1. O vacancy–Al complex (2 Al in place of 2 neighbouring Hf) near the interface between monoclinic HfO₂(001) and amorphous SiO₂, at a depth of 0.2 Å in monoclinic HfO₂ from interface 1: HSE06 (remark: one site in one model) net spin magnetic moment in charge state 0 0.00 μ_B
2. pristine molybdenum (110) substrate, Ti atom (in C4H12N2Ti; bonded to 2 N, and to 2 Mo of the surface) of the adsorbed product of the step Ti(NMe2)3* → Ti(NMe2)2* + NMe2* (earlier: Ti(NMe2)4 dissociates at its bond to NMe2), adsorbate coverage of 0.89 per nm²: PBEsol ΔSCF on r²SCAN+rVV10 geometries (remark: its lab check passed, but had no case like this; its calibration, in a metal, may not carry over; the product may have lower forms; less sure for a transition metal in a compound) Ti 2p3/2 binding energy (referenced to the Fermi level, calibrated to one measured line) 454.01 eV
3. V_Si near the interface of HfO₂-capped SiO₂ on Si(110), 4-fold Si-coordinated site in Si, 2.8 Å away from interface 1, where the upper Si(110) face meets SiO₂: TASK (remark: one site in one model; one charge is only metastable; includes a wider rearrangement of the stack; not converged with the cell's size; the same calculation in HSE06 missed its lab check) E_t − E_v (+2/+1), Si -0.12 eV, E_t − E_v (+2/0), Si -0.44 eV
4. extra O atom at an interstitial site near the amorphous HfO₂/amorphous InGa₃Zn₂O₈ interface, in amorphous HfO₂, 4.1 Å away from interface 2, relaxed coordination 2 × Hf + 1 × O in charge state 0 and 5 × Hf in charge state -2: HSE06 (remark: one site in one model; a metastable level; its depth differs with its charge; this method missed its lab check; includes rebonding) total mass-weighted displacement, 0/-1 13.2 amu^½ Å